Computed values

Task: estimate the r2SCAN+rVV10 result for a C atom (bonded to H and 2 C, and to Si of the surface; one of 3 alike) of intact adsorbed benzene on bare NiSi (010) substrate (Pnma axes, b < a, c) (adsorbed at an areal density of 0.89/nm²) (remark: the thin slab distorts; the surface is metastable, as it has a lower form).
Answer: C-H bond distance 1.09 Å, shortest C–C bond length 1.42 Å, maximum bond distance r_max(C–C) 1.50 Å, adsorbate–substrate bond distance d(C–Si) 2.06 Å and Δz above the uppermost heavy atom of the adsorbate-free surface 2.0 Å

Q: What does ωB97M-V/SMD//B3LYP-D4 with 12 explicit outer waters give for the dissociation of C₆H₈NO₆⁻ into H⁺ and C₆H₇NO₆²⁻ in water (ligand, in any protonation state: nitrilotriacetate) (remark: the method's mean absolute error on like measurements is 1.1 log units)?
A: The −log₁₀ Ka (T = 25 °C) is 3.3 and the standard Gibbs energy of reaction (ΔrG°) at 25 °C is 19.1 kJ mol⁻¹.

Task: estimate the r2SCAN ΔSCF on r2SCAN+rVV10 geometries result for an O atom (bonded to H and C) of intact adsorbed EtCOOH on clean Rh(111) (adsorbed at an areal density of 1.01/nm²) (remark: not checked against measurements).
Answer: core-level O 1s binding-energy shift (relative to O bonded to H and C in gaseous EtCOOH, after adding the adsorbate-free surface's work function) -1.71 eV, initial-state part of the O 1s shift (relative to O bonded to H and C in gaseous EtCOOH, after adding the adsorbate-free surface's work function) 1.27 eV and final-state (screening) part of the O 1s shift (relative to O bonded to H and C in gaseous EtCOOH, after adding the adsorbate-free surface's work function) -2.98 eV

Task: estimate the scalar-relativistic r2SCAN result for an isolated pair of neutral Li and Ag atoms (lowest electronic state found, spin-unrestricted).
Answer: twice the total spin projection (2S_z) at 0.1 Å 2, twice the total spin projection (2S_z) at 0.125 Å 2, twice the total spin projection (2S_z) at 0.15 Å 2, twice the total spin projection (2S_z) at 0.2 Å 2, twice the total spin projection (2S_z) at 0.25 Å 0.00 and twice the total spin projection (2S_z) at 0.3 Å 0.00

Q: What does ωB97M-V/SMD//B3LYP-D4 give for the second intermediate in the aqueous cleavage of the Si-Ge bond of Si(GeH3)(OH)2-GeH3 (a cluster model of SiGe) by HF with H3O⁺ (3 further explicit waters, etchant at 1 mol/L, its parts already together, associative path; at this point: with the bond broken and a new group on the center)?
A: The q_IAO(central Si) is 1.60 e, the IAO partial charge of the leaving germanium atom is -0.30 e and the Wiberg bond order of the new Si–F bond is 0.62.

Task: estimate the RPBE result for Al_Mo-V_Mo pair in MoAl₅ (R3̄c) (remark: the same calculation in r2SCAN missed its lab check on diffusion in compounds).
Answer: E_f,eff (300 °C, stoichiometric composition) 1.69 eV

Task: estimate the optB88-vdW//rev-vdW-DF2 result for the dissociation of adsorbed Ta(CH₃)Cl₄ into adsorbed TaCl₄ and CH₃ on the Al-terminated Al₃Ta(110) surface (remark: this method puts whole depositions too far uphill; the program warned about an electronic state).
Answer: ΔE_rxn (species adsorbed separately) -0.82 eV

Q: What does transition-state theory with Eckart tunneling on ωB97M-V//ωB97X-D3(BJ) give for the bimolecular gas-phase exchange SiH(CH₃)₃ + Al(CH₃)₃ → Si(CH₃)₄ + AlH(CH₃)₂ (remark: not checked against measurements)?
A: The decadic logarithm of the fraction of reactive collisions in the infinite-pressure limit at 100 °C is -19.3, the decadic logarithm of the fraction of reactive collisions in the infinite-pressure limit at 200 °C is -16.5, the decadic logarithm of the fraction of reactive collisions in the infinite-pressure limit at 300 °C is -14.7 and the decadic logarithm of the fraction of reactive collisions in the infinite-pressure limit at 400 °C is -13.3.

Q: What does PBEsol + transition-state theory with r2SCAN vibrations give for Al₂Au (Fm3̄m) (off-stoichiometric, +0.2 at.% Al) (remark: the same calculation in r2SCAN missed its lab check on diffusion in compounds; a lower path may exist)?
A: The Ea of the formula-unit net-transport diffusivity (not tracer) at 300 °C is 2.49 eV, the base-10 logarithm of the diffusion coefficient for net transport of the compound as whole formula units, non-tracer, in cm²/s, at 100 °C is -35.3, the base-10 logarithm of the diffusion coefficient for net transport of the compound as whole formula units, non-tracer, in cm²/s, at 300 °C is -23.6 and the base-10 logarithm of the diffusion coefficient for net transport of the compound as whole formula units, non-tracer, in cm²/s, at 400 °C is -20.4.

Q: What does optB88-vdW//rev-vdW-DF2 give for C₂H₆ on Si/Ti-terminated Ti₅Si₃(0001) (remark: the same calculation in rev-vdW-DF2 missed its lab check; the program warned about an electronic state)?
A: The adsorption energy, with more negative values meaning stronger binding is -0.40 eV and the formation energy w.r.t. CH₄(g) + H₂(g) is 0.32 eV.

Task: estimate the r2SCAN (VASP) result for Sc replacing Ga at the coherent twin interface with (111) twin plane in GaP (F4̄3m) (rotation twin, charge state 0, relative to the same site in the bulk) (remark: not checked against measurements).
Answer: relative energy of the site in a hexagonally stacked layer 1.2 Å from the fault centre towards the anion-terminated face -0.046 eV, site energy at 2.0 Å from the fault center toward the cation face (cubic stacking) -0.065 eV, site energy E_site in cubic (ABC) stacking at a distance of 4.3 Å from the central plane of the fault in the anion-face direction -0.002 eV, site energy at 5.1 Å from the fault center toward the cation face (cubic stacking) 0.003 eV and site energy E_site in cubic (ABC) stacking at a distance of 7.5 Å from the central plane of the fault in the anion-face direction 0.001 eV

Q: What does r2SCAN+rVV10//rev-vdW-DF2 give for the reaction SiH3SiH2SiH2* → SiH2SiH2* + SiH3* on Si-terminated NiSi2(111) (remark: the same calculation in rev-vdW-DF2 missed its lab check)?
A: The activation energy (Ea) relative to the adsorbed reactant state is 0.86 eV.

Task: estimate the r²SCAN result for Pt-for-Pd substitution in amorphous Pd₇₈Cu₆Si₁₆ (average over sites) (remark: this method missed its lab check; a learned potential made the glass; some hops end in hardly any well; sites were chosen for an easy hop of the host's atom).
Answer: vacancy-assisted diffusion activation energy measured from the Pd self-diffusion value (difference of migration barriers, less the binding to the vacancy) 0.11 eV

Q: What does optB88-vdW//r2SCAN+rVV10 give for the reaction O-H* + AsH3 → O-AsH2* + H2 on amorphous HfO₂ with 6.7 OH/nm² (A = 1.19 nm² per cell) (remark: r2SCAN+rVV10 missed its lab check on barriers; a lower path may exist; one patch of a glass that a learned potential made)?
A: The activation energy from the adsorbed state is 2.28 eV and the apparent activation energy relative to the separated reactants is 1.74 eV.

Q: What does HISS give for amorphous InGaZnO₄ with one O atom replaced by N (remark: a learned potential made the glass; not checked against measurements, and a related check on crystals missed)?
A: The σ of ε(+1/-1) over sites is 0.25 eV and the std. dev. among sites of the +1/-1 transition energy level w.r.t. the VBM is 0.26 eV.

Task: estimate the optB88-vdW//rev-vdW-DF2 result for the reaction Cu(dmap)* → Cu(CH3N(CH3)CH2C(CH3)O)* + H* on Al-terminated θ-CuAl2(001) (dmap: 1-dimethylamino-2-propoxide) (remark: this method puts whole depositions too far uphill).
Answer: ΔE_rxn (species adsorbed separately) 0.44 eV

Task: estimate the transition-state theory on rev-vdW-DF2//r2SCAN+rVV10 result for the reaction Si-H* + Hf(OMe)4 → Si-Hf(OMe)3* + MeOH (ligand exchange on a hydrogen-ended surface) on Si(100) (2×1) surface with two H per dimer, one on each dimer atom (A = 1.18 nm² per surface cell) (remark: not checked against measurements; the products lie above the transition state).
Answer: log10 of the rate coefficient in s⁻¹ for crossing the barrier out of the adsorbed state at 100 °C -1.1, log10 of the rate coefficient in s⁻¹ for crossing the barrier out of the adsorbed state at 200 °C 1.8, log10 of the rate coefficient in s⁻¹ for crossing the barrier out of the adsorbed state at 300 °C 3.8 and log10 of the rate coefficient in s⁻¹ for crossing the barrier out of the adsorbed state at 400 °C 5.1

Q: What does DD-r2SCAN give for a substitutional chromium impurity at the titanium site in anatase TiO₂ (I4₁/amd) (most stable configuration of each charge state) (remark: the supercell may bias an open shell's anisotropy; not checked against measurements)?
A: The lowest eigenvalue of the elastic dipole tensor in charge state +1, with the Fermi level at the VBM (positive for lattice expansion) is -5.8 eV, the middle principal elastic dipole moment at charge +1, Fermi level at VBM (sign convention: positive expands the crystal) is -1.1 eV and the elastic dipole tensor, max. principal value (q = +1, EF at VBM, > 0 for expansion) is -0.4 eV.

Q: What does RPBE on rescaled r2SCAN geometries give for vacancy-trapped chlorine in Ir (Fm3̄m) (Cl coordinated by 9 Ir) (remark: not checked against measurements; the small cell strains the interstitial, raising its energy)?
A: The ZPE-uncorrected E_bind(Cl_i–vacancy) with attraction taken as positive is 5.21 eV and the Eb(Cl–vacancy) for interstitial Cl (positive = bound, incl. r²SCAN ZPE) is 5.26 eV.

Q: What does RPBE//rev-vdW-DF2 give for the reaction Ru(C6H6)(tmm)* → Ru(CH2C(CH)CH2)(C6H6)* + H* on Ru(0001) precovered with 12.6 O per nm² (1.59 nm² cell, tmm: trimethylenemethane) (remark: this method puts whole depositions too far uphill; includes a transfer of charge that depends on the cell, and is probably overstated)?
A: The ΔE_rxn (species adsorbed separately) is 2.32 eV.

Task: estimate the B2GP-PLYP-D3(BJ)//ωB97X-D3(BJ) result for the ionizing electron–molecule collision e + P(NH₂) → NH₂ + P⁺ + 2e in the gas phase (remark: not checked against measurements; a ground state's spin is unsure).
Answer: minimum energy thermochemically required for the reaction at 0 K 13.42 eV

Q: What does r²SCAN give for a complex of a vacancy on the silicon sublattice and a substitutional fluorine impurity at the carbon site in 4H-SiC (P6₃mc) (h site of Si, k site of C, net magnetization 1 μB in the -2 charge state and 0 μB in the -3 charge state, -3 charge state in a metastable structure)?
A: The configuration coordinate displacement ΔQ for the -2/-3 transition is 0.86 amu^½ Å and the maximum ionic displacement between the -2 and -3 charge states is 0.09 Å.

Task: estimate the CCSD(T)//ωB97X-D3(BJ) result for the reaction RuH₂F₂(g) + e⁻ → RuH₂F⁺(g, rearranged) + F⁻(g) + e⁻ (remark: not checked against measurements).
Answer: minimum energy thermochemically required for the reaction at 0 K 9.81 eV

Q: What does rev-vdW-DF2//r2SCAN+rVV10 give for bis(ethylbenzene)molybdenum adsorbed on a full inhibitor layer of trimethoxy(propyl)silane (bound by Si(nPr)(OMe)3 → SiC5H13O2* + CH2O* + ½ H2; 2.0 per nm²), less one molecule per cell, on bare W(110) (1.48 nm² cell) (remark: not checked against measurements; the reference layer relaxed to a lower form)?
A: The E_ads of the molecule (negative = bound) is -1.22 eV.

Q: What does ωB97X-D3(BJ) give for the bimolecular gas-phase exchange Rh(CH₂CHCH₂)₃ + SiH₂Cl₂ → Rh(CH₂CHCH₂)₂Cl + SiH₂ClCH₂CHCH₂?
A: The Rh-Cl distance (new bond, first product) is 2.34 Å, the Mayer bond order of the new Rh-Cl bond in the first product is 0.78, the partial atomic charge (Hirshfeld) on Rh in product 1 is 0.38 e, the r(Si–C) for the bond formed in the second product is 1.87 Å, the Mayer bond order of the new Si-C bond in the second product is 1.05 and the Hirshfeld atomic charge of Si in the second reaction product is 0.34 e.

Task: estimate the LAK on r2SCAN geometries result for an In atom (neighbours O at 2.06, 2.12, 2.17, 2.19, 2.30 and 2.45 Å; nearest metal In at 3.16 Å; 5.32 Å from the defect) at an O vacancy (charge +1; the missing O was bonded to 2 In and 1 Ga; nearest metals In at 2.0 Å, Ga at 3.1 Å, In at 3.1 Å, Ga at 3.2 Å and Ga at 3.2 Å) in amorphous In-Ga-O with In:Ga = 1:1 (remark: a learned potential made the glass; this form is never the stable one in HSE06).
Answer: s-orbital spin population in the atom's PAW sphere 0.002 electrons, np↑ − np↓ within the atomic PAW sphere 0.000 electrons and local d spin magnetization in the PAW sphere 0.000 electrons

Task: estimate the LAK result for GaNb₂C MAX phase (P6₃/mmc) (relaxed using the r2SCAN functional).
Answer: resistivity–mean free path product for transport along a, constant-λ approximation 10.6 ×10⁻¹⁶ Ω m², (ρ₀λ)_c, constant mean free path 28.7 ×10⁻¹⁶ Ω m² and ρ×λ figure of merit (constant mean free path, from the isotropic average of the conductivity tensor) 13.4 ×10⁻¹⁶ Ω m²

Task: estimate the r²SCAN result for an extra H atom in amorphous Ta4N5 (in one cell, at the most stable site, with nearby atoms Ta 1.89, Ta 1.89, Ta 2.02, N 2.12 Å away, without zero-point energy) (remark: not checked against measurements; a learned potential made the glass).
Answer: solution energy E_sol at the lowest-energy site (per atom, referenced to H₂ gas) -0.48 eV

Task: estimate the r²SCAN result for amorphous indium gallium zinc oxide (In:Ga:Zn = 1:3:6 in atomic ratio) with interstitial hydrogen (remark: a learned potential made the glass; not checked against measurements; some of its traps are shallow in r2SCAN, and may ionise in a larger cell).
Answer: standard deviation among sites of the energy of the hydroxyl form with two neighbouring trapped electrons minus that of the hydride form in the -1 charge state 0.39 eV

Task: estimate the harmonic transition-state theory on r2SCAN+rVV10//rev-vdW-DF2 result for the dissociation of adsorbed HCl into Cl and H adatoms on Si-terminated IrSi(011) (lattice constants b < a < c) (remark: the same calculation in rev-vdW-DF2 missed its lab check on barriers).
Answer: log10(kf/s⁻¹) at 200 °C 12.1, log10(kf/s⁻¹) at 300 °C 12.1, log10(kf/s⁻¹) at 400 °C 12.1, base-10 logarithm of the per-site reverse rate constant in s⁻¹ at 300 °C and unit coverages -1.4 and log10 γ at 300 °C, γ = reaction probability per gas-surface collision 0.0

Q: What does rev-vdW-DF2 give for NH₂ on clean CoSi₂(111) with a Si-Co-Si trilayer termination (0.91 intact molecules per nm²)?
A: The shortest adsorbate–surface N–Si distance is 1.79 Å.

Q: What does ωB97X-D3(BJ) give for the addition WO₂Cl₂(g) + H₂(g) → WH(O)(OH)Cl₂(g)?
A: The entropy of reaction at 298 K and 1 bar is -102.5 J/(mol K) and the zero-point energy correction to the reaction enthalpy is 21.6 kJ mol⁻¹.